When a complex of substitutional fluorine on the oxygen site and substitutional nitrogen on the oxygen site (F(O)–N(O)) in monoclinic zirconia (P21/c, no. 14) (charge +1, spin 1/2, on the O site with 3 Zr at a mean 2.09 Å and the O site with 3 Zr at a mean 2.09 Å, about C1 symmetry, nucleus: Zr with 6 O at 2.06 to 2.30 Å and 1 N at 2.15 Å, 2.15 Å from the atom with the most spin) is calculated with HSE06 (remark: this charge is never the stable one; the isotropic part is numerically unsure by about 3 MHz; the isotropic part lacks core polarization), the ⁹¹Zr principal hyperfine coupling constant of smallest magnitude is 10.6 MHz, the intermediate-magnitude principal value of the ⁹¹Zr hyperfine tensor is 15.6 MHz and the ⁹¹Zr hyperfine interaction tensor eigenvalue of greatest magnitude is 16.4 MHz.

We ran r2SCAN on an O atom (bonded to 3 Zr at 2.07 to 2.23 Å; 0.6 Å from the defect's centre; 4.5 Å into the amorphous ZrO2 from the electrode's outer plane) at an O vacancy (3.9 Å into the amorphous ZrO2 from the electrode's outer plane) in a stack of sandwich of non-crystalline ZrO2 between TiN(001) slabs (oxygen content raised by 5.2 atoms per nm²) (remark: one small model of the interface; includes a wider rearrangement of the stack; atoms move off their sites; the defect has rebonded away from its first site) and found that its Bader charge on O in the ground state is -1.36 e and its change in the atom's electron count on creating its core hole, for bands within about 1 eV of the Fermi level is 0.00.

We ran PBEsol on wurtzite AlN with Zn on 25% of the cation sites and Sn on 25% of the cation sites (stress-free, one quasi-random Al24Zn12Sn12N48 cell, uniform polarization reversal through the layered hexagonal structure) (remark: the same calculation in r2SCAN+rVV10 missed its lab check; real films switch at far lower fields) and found that its Ec,int from the path's maximum slope, forward direction is 27.0 MV/cm and its intrinsic coercive field from the maximum slope of the switching path, backward is 27.2 MV/cm.

We ran r2SCAN on an O atom (bonded to 3 Ga at 1.84 to 2.10 Å) in amorphous Ga-Zn oxide (Ga:Zn = 5:1) (defect-free, quenched sample 7) (remark: such values missed their lab check; a learned potential made the glass) and found that its ¹⁷O C_Q is 6.56 MHz and its asymmetry ηQ of the quadrupole coupling tensor is 0.31.

We ran r2SCAN+rVV10 on cubic zinc-blende BeO with 41.7% of the cations substituted by Mg (cell and ions relaxed to zero stress, single Be28Mg20O48 SQS cell) (remark: not checked against measurements) and found that its a is 4.110 Å.

We ran r2SCAN on a learned potential's geometries on an excess helium atom in a-Ta36Si14N50 (averaged over cells) (remark: a learned potential made the glass) and found that its mean elementary jump distance along the easiest system-spanning path is 2.4 Å.

We ran r2SCAN+rVV10 on the reaction Ga-O + HCl → Ga-Cl + H-O of one molecule with one Ga-O bond in a-Ga2O3 (at one 2.03 Å bond picked for a low transition state, with the attacked Ga bonded to 5 O, and the leaving O to 4 Ga at angles of 92°, 94° and 138° to the bond, before the molecule comes) (remark: a learned potential made the glass) and found that its q_Bader(attacked Ga) is 1.96 e and its q_Bader(leaving O) is -1.32 e.

When an In atom (bonded to 6 O; 3.82 Å from the defect) at an O vacancy holding two H (charge 0; as two H on metals; the missing O was bonded to 1 In and 2 Ga; nearest metals Ga at 1.9 Å, Ga at 2.0 Å, In at 2.5 Å, In at 3.1 Å and In at 3.3 Å) in a-In-Ga-O (cation ratio In:Ga = 2:1) is calculated with r2SCAN (remark: such values missed their lab check, which had only other elements; a learned potential made the glass), the ¹¹⁵In NMR quadrupolar coupling parameter C_Q is -180 MHz and the asymmetry ηQ of the quadrupole coupling tensor is 0.58.

When an O atom (bonded to 3 In and 1 Zn; 3.51 Å from the defect) at interstitial H (charge -1; as a hydroxyl; nearest metals In at 2.4 Å, In at 2.5 Å, Zn at 2.6 Å, In at 2.7 Å and In at 2.8 Å) in amorphous In-Zn oxide (In:Zn = 2:1) is calculated with LAK on r2SCAN geometries (remark: such values missed their lab check; a learned potential made the glass; it may ionize in a larger cell; metals trap two of the electrons, and in HSE06 such forms are almost never as stable as charge +1; includes a lasting rearrangement of the glass), the ¹⁷O C_Q is 1.30 MHz.

When the dissociation of adsorbed N2H4 into adsorbed NH2NH and H on N(CH3)2-precovered Mo(110) (4.5 N(CH3)2 per nm²) (A = 1.12 nm²) is calculated with optB88-vdW//rev-vdW-DF2 (remark: the same calculation in rev-vdW-DF2 missed its lab check on clean surfaces' barriers; the layer rearranges into a higher form than its reference, and a lower one may exist), the activation energy from the adsorbed reactant is 0.58 eV, the activation barrier for the back reaction starting from separately adsorbed products is 1.85 eV and the transition-state destabilization relative to the clean surface, both energies referenced to the gas (positive = less stable) is 0.85 eV.

We ran rev-vdW-DF2 on the reaction Ni(dmap)2* → Ni(CH3N(CH3)CHCH(CH3)O)(dmap)* + H* on Ni/Si-terminated NiSi(111) precovered with 2.6 H per nm² (1.54 nm² cell, dmap: 1-dimethylamino-2-propoxide) (remark: this method missed its lab check on clean surfaces' barriers; further bonds break past the saddle) and found that its activation energy from the adsorbed reactant is 2.11 eV and its saddle-point energy with respect to the gaseous reactant is -1.88 eV.

We ran r2SCAN on F at an interstitial site in amorphous In-Ga-Zn oxide (In:Ga:Zn = 1:1:4 at. ratio) (remark: a learned potential made the glass; not checked against measurements; a lower hop is often missed; one hop doesn't show how mobile it is) and found that its site-to-site σ of the lowest single-hop barrier, F moving in charge state -1 is 0.32 eV.

When the etch step CHF3(g) → CHF2 (on 3 W) + F (on 3 W) (CHF3 breaking its C-F bond) on bare W-terminated WC(0001) (cell area 0.88 nm²) is calculated with r2SCAN+rVV10 (remark: not checked against measurements), the adsorption energy of the unreacted molecule (negative = exothermic) is -0.27 eV and the reaction energy from the separated reactants to the product is -2.03 eV.

We ran HSE06 on Bi on Si's site next to Bi on Si's site in diamond cubic Si (Fd-3m) (net spin 1 μB at charge +1 and 0 μB at charge 0) (remark: one charge is never the lowest (negative U); it has rearranged away from the named sites; the pair isn't bound at some charges) and found that its charge-state transition level (+1/0) referenced to the VBM is 0.81 eV and its charge-state transition level (+1/0) under the CBM is 0.33 eV.

We ran rev-vdW-DF2 on an ordered monolayer of the sulfonic acid C4H10O3S (R-SO3H → RSO3* + H*, R = butyl, H* on a surface anion) on uncoated rutile-phase TiO2(110) (molecules packed at 2.61 per nm², 1 to a cell) (remark: this kind of calculation missed its lab check; sensitive to the slab's thickness; such changes were mostly too negative) and found that its work function change upon coating (vacuum level shift, no band bending) is -1.39 eV.

When a Si atom (bonded to 1 H at 1.62 Å, 2 Si at 2.33 to 2.34 Å and 2 Ge at 2.37 to 2.58 Å; bonded to the added H; 8.9 Å into the Si0.5Ge0.5 from the interface) at interstitial H (charge -1; 7.9 Å into the Si0.5Ge0.5 from the interface) in a stack of SiO2 on the (001) surface of Si0.5Ge0.5 constrained in plane to the silicon lattice is calculated with HSE06 ΔSCF (remark: atoms' shifts narrowly missed their lab check; one small model of the interface; the alloy is an ordered stand-in; the frozen core made Si's shifts 12% too large in test molecules), the shift in the silicon 2p core-electron binding energy from its mean inside the pristine Si0.5Ge0.5 is -0.45 eV.

When an O atom (bonded to 2 Ga and 1 Zn; 2.72 Å from the defect) at interstitial H (charge -1; as H on metal; nearest metals Ga at 1.5 Å, Ga at 2.5 Å, Ga at 2.8 Å, Ga at 3.0 Å and Ga at 3.1 Å) in a-Ga-Zn-O (cation ratio Ga:Zn = 2:1) is calculated with r2SCAN (remark: such values missed their lab check; a learned potential made the glass; usually not the lowest form at this charge), the ¹⁷O C_Q is 6.55 MHz and the asymmetry ηQ of the quadrupole coupling tensor is 0.46.

We ran ωB97M-V/SMD//B3LYP-D4 on aqueous Sc-O scission with H2O2 as the etching species (no O-O cleavage, Sc(OH)2(H2O)-OSc(OH)2(H2O) cluster for Sc2O3) (1 M etchant, 3 more waters treated explicitly, bond from the metal to the incoming group forms first) (remark: this method missed its lab check; in ωB97M-V/SMD it lies below a neighboring minimum, so is no barrier from that side; includes the metal's uptake of water; the metal may hold too few waters; forms with a further bridge, which can be much lower, were left out) and found that its G(TS2) − G(separated reactants) for H transfer at 25 °C is -86.1 kJ mol⁻¹.

When an unsupported 6-cation-layer ZrO2 (111) slab cleaved from the monoclinic P21/c phase (aluminum doping in the second cation plane, 2 Al in place of Zr plus 1 O vacancy per 49 Å², bare surfaces) is calculated with PBEsol on r2SCAN+rVV10 geometries (remark: not checked against measurements), the E_sol(Al) w.r.t. α-Al₂O₃ and monoclinic ZrO2 is 1.062 eV per Al and the change in E_vac(dopant side) − E_vac(far side) due to doping is -0.15 eV.

We ran PBEsol on rescaled r2SCAN geometries on an unsupported nanowire of diameter 0.79 nm with its axis along [0001], made of titanium (P63/mmc, no. 194) (13 atoms in one repeat length) (remark: not checked against measurements; partly reconstructed from the ideal cut) and found that its energy ΔE above the bulk crystalline phase (T = 0 K) is 1.255 eV/atom and its energy relative to bulk, normalised to the nominal surface area (T = 0 K) is 2.34 J/m^2.

When the reaction La-O + NH3 → La-NH2 + H-O of one molecule with one La-O bond in a-La2Si2O7 (single 2.36 Å bond picked for low TS energy, attacked La 7-fold coordinated by O, leaving O 3-fold coordinated by La with its other bonds at 109° and 110° to this one) is calculated with r2SCAN on r2SCAN+rVV10 geometries (remark: not checked against measurements; a learned potential made the glass; other bonds change too; the search is unsure in glasses with a metal), the pre-reactive complex energy relative to the separated reactants (free molecule and empty glass) is 0.30 eV.

When gaseous Ti(SiHClF)F3 is calculated with ωB97X-D3(BJ), the dipole moment is 1.19 D.

We ran HSE06 on an N vacancy with added F near the interface of pseudomorphic Al0.25Ga0.75N on GaN(0001) (1.0 Å into the Al0.25Ga0.75N from interface 1, the Ga face, (0001), of GaN against Al0.25Ga0.75N) (remark: one site in one model; shallow levels aren't counted) and found that its stable charge state at the VBM of GaN is 2 e and its q (EF at GaN CBM) is 0.00 e.

We ran r2SCAN on molybdenum at an interstitial site (Mo(i)) in sapphire (alumina) (spin state with total moment 2 μB for defect charge +4 and 3 μB for defect charge +3) (remark: the same atoms are lower as another defect; an unsure charge correction; this method missed its lab check) and found that its charge-state transition level (+4/+3) referenced to the VBM is 0.74 eV and its charge-state transition level (+4/+3) under the CBM is 6.42 eV.